With r2SCAN, we obtain for rock-salt YN (Fm$\bar{3}$m) (spin-unpolarized) a crystallographic density D$_x$ of 5.83 g cm⁻³ and an atomization energy per atom of 6.41 eV per atom. In experiments on YN (Fm-3m), the cohesive energy is 1197 kJ/mol (heats of formation). In experiments on YN (cubic, Fm-3m), the density is 5.87 g/cm³.
Calculations on the (001) surface of Ba$_2$Ti$_2$O$_5$ (P4/mmm) with r2SCAN yield a γ$_{surf}$ of 1.01 J m⁻².
Calculations on Au4Al (P213) with r2SCAN yield a crystallographic density D$_x$ of 15.93 g cm⁻³, a formation energy with respect to competing phases of -12 meV/atom, an atomization energy per atom of 3.67 eV per atom and a N(E$_F$) of 0.28 per eV per atom. As measured, Au4Al (cubic) has a density of 16.38 g/cm³ (X-ray density from lattice constant).
Calculations on LaPd$_2$Ge (Pnma) with r2SCAN yield a G-modulus of 30 GPa and a Young's modulus E of 83 GPa.
Calculations on an isolated Ru impurity in hcp Hf with r2SCAN yield an enthalpy of solution of Ru substituting for Hf of 0.51 eV, a ΔH$_{sol}$(Ru on Hf site) at saturation of 2.24 eV and a volume change per Ru atom substituting for Hf of -11.7 Å³.
With r2SCAN+rVV10, we obtain for beta-PtO$_2$ (Pnnm) a ΔE$_f$ of -0.67 eV per atom. Experiment gives PtO2 (phase not stated) a formation enthalpy of -134 kJ/mol (298 K).
Calculations on the (010) surface of La$_2$Pd$_4$Al$_3$ (Cmce) (slab: large) with RPBE yield a ΔE_OH* (RPBE) of -1.99 eV.
With r2SCAN, we obtain for the (110) surface of Hf$_4$TaOs$_5$ (P4/mmm) a work function φ of 4.62 eV.